DFT-r2SCAN gives La3Co4Si4 (space group I-43m) a net moment of 0.0 μB per atom.
DFT-r2SCAN gives La2FeSi3 (space group Fmmm) a net moment of 0.0 μB per atom.
DFT-r2SCAN gives Sc5Ag (space group Cm) a net moment of 0.0 μB per atom.
DFT-r2SCAN gives monoclinic NiHf4S8 (space group C2/m, no. 12) a net moment of 0.0 μB per atom.
DFT-r2SCAN gives MgNi2RhN (space group P4/mmm) a net moment of 0.0 μB per atom.
r²SCAN+U predicts that tetragonal CrGeNbO6 (space group P42nm, no. 102) has a net moment of 0.0 μB per atom.
r²SCAN+rVV10 gives cubic Cs2LiPuCl6 (space group Fm-3m, no. 225) a net moment of 0.5 μB per atom.
r²SCAN+U predicts that triclinic Mn3Fe3Te2O16 (space group P1, no. 1) has a net moment of 0.4 μB per atom.
r²SCAN+rVV10 gives rhombohedral K4CrPu3S8 (space group R-3m, no. 166) a net moment of 1.1 μB per atom.
r²SCAN+rVV10 predicts that triclinic C14H38N8NiO12 (space group P-1, no. 2) has a net moment of 0.0 μB per atom.
r²SCAN+U predicts that rhombohedral Cs2NbV3F12 (space group R-3m, no. 166) has a net moment of 0.6 μB per atom.
r²SCAN+rVV10 gives MnIn2Se2S2 (space group C2) a net moment of 0.0 μB per atom.
r²SCAN+U+rVV10 gives monoclinic Fe2TcCl8 (space group C2/m, no. 12) a net moment of 0.0 μB per atom.
DFT-r2SCAN predicts that CeNi2Sn2 (space group P4/nmm) has a net moment of 0.0 μB per atom.
DFT-r2SCAN gives orthorhombic Fe3Rh4Al (space group Pmmm, no. 47) a net moment of 1.6 μB per atom.
DFT-r2SCAN predicts that tetragonal Sr5Ag2In (space group I4/mcm, no. 140) has a net moment of 0.0 μB per atom.